First-principles data

Calculations on the (11$\bar{2}$0) face of CrMo$_{2}$CN$_{2}$ (space group P$\bar{6}$m2) (slab thickness = 8.5 Å) with mBEEF (remark: doubtful: it includes the strain energy of another functional's geometry) yield a surface energy of 2.42 J/m2. Calculations on a neutral sulfur vacancy (V$_\text{S}$) in NaCl-type lanthanum monosulfide (sulfur-rich, 32 atoms/cell) with DFT-r2SCAN yield a defect formation energy of 5.29 eV. Calculations on YbRu2Ge2 (space group I4/mmm) with HSE12s yield a density of states within about 0.4 eV of the Fermi level of 0.351 states/eV per atom. With DFT-PBEsol, we obtain for a neutral tellurium vacancy (V$_\text{Te}$) in a sheet of Cr$_{2}$PdTe$_{6}$ (supercell of 36 atoms) a work function of 4.77 eV. With DFT-r2SCAN, we obtain for the (010) surface of Ca2RuSi2 (space group C2/m) (6.4 Å film) a work function of 3.60 eV. Calculations on the (010) face of ZnSn$_{4}$ (space group Ccce) (slab thickness = 11.8 Å) with DFT-HSE06 (remark: doubtful) yield a density of states within about 0.2 eV of the Fermi level of 0.341 states/eV per atom. With DFT (LDA), we obtain for bismuth on the selenium site (Bi$_\text{Se}$) in MgZn$_{5}$S$_{5}$Se (space group P3m1) (on 1 of 4 sublattice sites) (remark: doubtful: it includes the strain energy of another functional's geometry) a substitution energy of 2.98 eV. With DFT (LDA), we obtain for the (001) face of MgNb$_{2}$S$_{4}$ (space group Pnnm) (slab thickness = 5.0 Å) (remark: doubtful: it includes the strain energy of another functional's geometry) a surface energy of 1.66 J/m2. Calculations on Cr$_{3}$Pt$_{3}$Au$_{2}$ (space group Cmmm) with DFT-HSE06 (remark: not the ground state) yield a density of states within about 0.4 eV of the Fermi level of 0.377 states/eV per atom, a spin polarisation near the Fermi level of 54.87 % and a largest spin moment on one atom of 3.824 μB. With DFT-r2SCAN, we obtain for the (100) face of orthorhombic gadolinium nickelate (slab thickness = 5.5 Å) a net moment of 1.60 μB/atom. With r2SCAN+D3(BJ)-ATM, we obtain for a neutral Hf vacancy in HfRu2In (space group P4/mmm) (32-atom cell, from the pure elements) a defect formation energy of 5.53 eV. Calculations on the (10$\bar{1}$0) face of CaNi$_{2}$Ga (space group P6$_{3}$/mmc) (slab thickness = 10.6 Å) with r2SCAN+rVV10 yield a surface energy of 1.90 J/m2. With HISS, we obtain for the (100) face of Fr$_{2}$SnI$_{4}$ (space group I4/mmm) (slab thickness = 15.3 Å) a theoretical band gap of 1.92 eV. Calculations on BaVF$_{6}$ (space group R$\bar{3}$) with PET-OMat-S+D3(BJ) (machine-learned potential) (remark: doubtful: the cell is unstable against strain in DFT) yield a shear modulus (Hill average) of 20.75 GPa, a Young's modulus (Hill average) of 53.74 GPa, an elastic constant C11 of 74.66 GPa, an elastic constant C12 of 29.85 GPa, an elastic constant C13 of 20.08 GPa and an elastic constant C33 of 106.1 GPa. With DFT-HSE06, we obtain for a neutral titanium vacancy (V$_\text{Ti}$) (site 3 of 4) in Ti$_{4}$WAl$_{2}$C$_{3}$ (space group R3m) (supercell of 40 atoms) a density of states within about 0.4 eV of the Fermi level of 0.353 states/eV per atom. With PET-OMat-S (machine-learned potential), we obtain for Mg2InCuAl3Ge2 (space group Amm2) an energy of formation of -0.08 eV/atom. With DFT-r2SCAN, we obtain for the (010) face of La$_{2}$IrPd (space group Amm2) (slab thickness = 3.9 Å) a theoretical band gap of 0.00 eV. With DFT-r2SCAN, we obtain for indium on the tin site (In$_\text{Sn}$) (site 1 of 2) in SnSi$_{3}$C$_{2}$Ge$_{2}$ (space group Pm) (on 1 of 4 sublattice sites) a substitution energy of -0.25 eV. Calculations on KScSe2 (space group R-3m) with PET-MAD-S 1.6 (machine-learned potential) yield an energy of formation of -1.90 eV/atom. With DFT-HSE06, we obtain for the (010) face of Co$_{2}$Ag$_{3}$Al$_{3}$ (space group Cm) (slab thickness = 5.7 Å) (remark: doubtful: it includes the strain energy of another functional's geometry) a surface energy of 1.25 J/m2. With DFT-r2SCAN, we obtain for a neutral gold vacancy (V$_\text{Au}$) in YAuGa$_{6}$ (space group P4/mmm) (supercell of 32 atoms) a mean outward shift of the defect site's first shell of neighbours of -0.226 Å and a largest shift of a host atom of 0.227 Å. Calculations on germanium diselenide (GeSe$_{2}$) (space group P4$_{1}$2$_{1}$2) with DFT-r2SCAN yield a hole mass (harmonic mean over directions) of 0.674 m_e. With DFT-HSE06, we obtain for ordered Zr$_{0.5}$Hf$_{0.5}$Pd (space group Cmmm) a volume of 18.5 Å³/atom. With DFT-HSE06, we obtain for the (100) surface of CaZn2Al2 (space group I4/mmm) (4.1 Å film) a theoretical band gap of 0.00 eV. Calculations on the (110) face of Au$_{2}$Al (space group Cmc2$_{1}$) (slab thickness = 9.6 Å) with DFT-HSE06 yield a work function of 4.55 eV. With BEEF-vdW, we obtain for a neutral Ti vacancy (site 1 of 2) in ZrTi4Fe5 (space group P4/mmm) (40-atom cell, from the pure elements) (remark: doubtful: it includes the strain energy of another functional's geometry) a defect formation energy of 3.95 eV. Calculations on a neutral Th vacancy in Rb2ThPbS4 (space group P2/m) (32-atom cell, from the pure elements) with DFT-HSE06 (remark: doubtful: it includes the strain energy of another functional's geometry) yield a defect formation energy of 10.20 eV. Calculations on tin on the indium site (Sn$_\text{In}$) (site 1 of 4) in ordered InSe$_{0.5}$S$_{0.5}$ (space group P6$_{3}$mc) (on 1 of 24 sublattice sites) with vdW-DF-C09 yield a theoretical widest gap near the Fermi level of 0.379 eV and a theoretical gap between filled and empty levels of 0.000 eV. Calculations on silver on the nickel site (Ag$_\text{Ni}$) in MgNi$_{2}$ (space group Fd$\bar{3}$m) (on 1 of 16 sublattice sites) with AM05 (remark: doubtful: it includes the strain energy of another functional's geometry) yield a substitution energy of 0.72 eV. With DFT-r2SCAN, we obtain for Ir$_{5}$Rh$_{2}$Co$_{7}$ (space group P3m1) a density of states within about 0.4 eV of the Fermi level of 0.943 states/eV per atom, a spin polarisation near the Fermi level of -28.29 % and a largest spin moment on one atom of 2.100 μB. Calculations on Sr2FeTaO6 (space group P21/c) with DFT-PBEsol (remark: not the ground state) yield a largest spin moment on one atom of 3.916 μB. With TASK, we obtain for a sheet of InSbS (space group Cm) (1 layer) (remark: doubtful) an electron affinity of 4.93 eV.